Calculated properties

The reaction O-H* + MoO2Cl2 → O-MoO2Cl* + HCl at a full inhibitor layer of 1,2,4-triazole (bound by triazole + OH* → C2H2N3* + H2O; 3.4 per nm²) on amorphous SiO$_2$ with 4.1 OH/nm² (1.45 nm² supercell, gas pressure 10 Pa) was studied in transition-state theory on r2SCAN+rVV10 (remark: not checked against measurements; one patch of a glass that a learned potential made; the slab has a lower form; with estimated vibrations), where its log10(net TOF / s⁻¹) at 250 °C, without competing reactions equals -14.9, its log10(net TOF / s⁻¹) at 400 °C, without competing reactions equals -11.7 and its log10(net TOF / s⁻¹) at 550 °C, without competing reactions equals -9.5. Within transition-state theory on rev-vdW-DF2//r2SCAN+rVV10, the reaction [C6H5N]H* + SiH(NMe2)3 → [C6H5N]SiH(NMe2)2* + HNMe2 (SiH(NMe2)3 = tris(dimethylamino)silane) at a full inhibitor layer of aniline (bound by aniline → C6H6N* + ½ H2; 1.9 per nm²) on pristine Ru(0001) (1.57 nm² supercell, gas pressure 10 Pa) (remark: not checked against measurements; other bonds change too; with estimated vibrations) is found to have a log10(net TOF / s⁻¹) at 150 °C, without competing reactions of -8.0, a log10(net TOF / s⁻¹) at 250 °C, without competing reactions of -7.2 and a log10(net TOF / s⁻¹) at 350 °C, without competing reactions of -6.7. The reaction C5H7O2* + H* → Hacac at a full inhibitor layer of acetylacetone (enol) (bound by Hacac + OH* → C5H7O2* + H2O; 2.0 per nm²) on amorphous TiO$_2$ with 4.1 OH/nm² (1.46 nm² surface unit cell) was studied in transition-state theory on r2SCAN+rVV10 (remark: this method missed its lab check on layers' densities and losses; a higher saddle may lie on the way; one patch of a glass that a learned potential made; the loss may only thin the layer), where its log10(net TOF / s⁻¹) at 150 °C, without competing reactions equals -2.7, its log10(net TOF / s⁻¹) at 250 °C, without competing reactions equals 1.3, its log10(net TOF / s⁻¹) at 350 °C, without competing reactions equals 4.1 and its log10(net TOF / s⁻¹) at 450 °C, without competing reactions equals 6.0. Within transition-state theory on r2SCAN+rVV10, the reaction benzotriazole → C6H5N3* (with its ring open) on pristine W(110) (1.13 nm² supercell, gas pressure 10 Pa) (remark: this method missed its lab check on sticking probabilities) is found to have a log10(net TOF / s⁻¹) at 150 °C, without competing reactions of 4.4, a log10(net TOF / s⁻¹) at 250 °C, without competing reactions of 4.3, a log10(net TOF / s⁻¹) at 350 °C, without competing reactions of 4.3 and a log10(net TOF / s⁻¹) at 450 °C, without competing reactions of 4.3. Within transition-state theory on optB88-vdW//r2SCAN+rVV10, the reaction TaCl5 → TaCl4* + Cl* at a full inhibitor layer of (dimethylamino)trimethylsilane (bound by SiMe3(NMe2) → SiC5H14N* + ½ H2; 2.0 per nm²) on pristine Mo(110) (1.54 nm² supercell, gas pressure 10 Pa) (remark: not checked against measurements; from a constrained structure, not a true saddle; the inhibitors move aside, over an unknown barrier; the top may be a constrained point on the way into the layer; with estimated vibrations) is found to have a log10(net TOF / s⁻¹) at 250 °C, without competing reactions of 3.5, a log10(net TOF / s⁻¹) at 400 °C, without competing reactions of 2.7 and a log10(net TOF / s⁻¹) at 550 °C, without competing reactions of 2.2. Within transition-state theory on optB88-vdW//r2SCAN+rVV10, the reaction O-[C6H11]* + HfCp(NMe2)3 → O-Hf(C5H5)(NMe2)2* + [C6H11]NMe2 (HfCp(NMe2)3 = (cyclopentadienyl)tris(dimethylamido)hafnium) at a full inhibitor layer of 3-hexyne (bound by hexyne + H* → C6H11*; 2.5 per nm²), less one molecule per cell, on amorphous HfO$_2$ with 6.7 OH/nm² (1.19 nm² supercell, gas pressure 10 Pa) (remark: not checked against measurements; an unconfirmed saddle; one patch of a glass that a learned potential made; with estimated vibrations) is found to have a log10(net TOF / s⁻¹) at 150 °C, without competing reactions of -7.6, a log10(net TOF / s⁻¹) at 250 °C, without competing reactions of -6.4 and a log10(net TOF / s⁻¹) at 350 °C, without competing reactions of -6.0. Within transition-state theory on rev-vdW-DF2//r2SCAN+rVV10, the reaction N-H* + HfCp2Me2 → N-Hf(C5H5)2Me* + CH4 (HfCp2Me2 = bis(cyclopentadienyl)dimethylhafnium) at a full inhibitor layer of acetylacetone (enol) (bound by Hacac + NH2* → C5H7O2* + NH3; 3.4 per nm²) on amorphous Si3N4 with 4.3 NH2 and 4.3 NH per nm² (1.16 nm² cell, gas at 10 Pa) (remark: not checked against measurements; from a constrained structure, not a true saddle; its edge-sharing tetrahedra may be unusually reactive; one patch of a glass that a learned potential made; the final products' energy is unknown; the slab has a lower form; with estimated vibrations) is found to have a log10(net TOF / s⁻¹) at 150 °C, without competing reactions of -92.8, a log10(net TOF / s⁻¹) at 250 °C, without competing reactions of -75.6 and a log10(net TOF / s⁻¹) at 350 °C, without competing reactions of -64.0. Within transition-state theory on r2SCAN+rVV10, the reaction SiH2I2 → SiH2I* + I* (opening one of the surface's Si-Si bonds) on 2×1-reconstructed Si(100) with both atoms of each dimer terminated by one H apiece (1.18 nm² supercell, gas pressure 10 Pa) (remark: this method missed its lab check on sticking probabilities; with estimated vibrations) is found to have a log10(net TOF / s⁻¹) at 150 °C, without competing reactions of -18.8, a log10(net TOF / s⁻¹) at 250 °C, without competing reactions of -15.2, a log10(net TOF / s⁻¹) at 350 °C, without competing reactions of -12.8 and a log10(net TOF / s⁻¹) at 450 °C, without competing reactions of -11.3. Within transition-state theory on rev-vdW-DF2//r2SCAN+rVV10, the reaction O-[C3H9Si]* + GaMe3 → O-GaMe2* + [C3H9Si]Me (GaMe3 = trimethylgallium) at a full inhibitor layer of (dimethylamino)trimethylsilane (bound by SiMe3(NMe2) + H* → SiC3H9* + C2H7N; 2.7 per nm²), less one molecule per cell, on amorphous Al$_2$O$_3$ with 7.2 OH/nm² (1.11 nm² supercell, gas pressure 10 Pa) (remark: not checked against measurements; an unconfirmed saddle; one patch of a glass that a learned potential made; the slab has a lower form; with estimated vibrations) is found to have a log10(net TOF / s⁻¹) at 150 °C, without competing reactions of -16.6, a log10(net TOF / s⁻¹) at 250 °C, without competing reactions of -13.9 and a log10(net TOF / s⁻¹) at 350 °C, without competing reactions of -12.1. The reaction BuCCH → C6H9* + H* (by C-H scission; BuCCH = 1-hexyne) on pristine Cu(111) (0.88 nm² supercell, gas pressure 10 Pa) was studied in transition-state theory on optB88-vdW//r2SCAN+rVV10 (remark: r2SCAN+rVV10 missed its lab check on sticking probabilities; assumes that the H is carried off), where its log10(net TOF / s⁻¹) at 150 °C, without competing reactions equals -3.4, its log10(net TOF / s⁻¹) at 250 °C, without competing reactions equals -0.7, its log10(net TOF / s⁻¹) at 350 °C, without competing reactions equals -0.6 and its log10(net TOF / s⁻¹) at 450 °C, without competing reactions equals -0.5.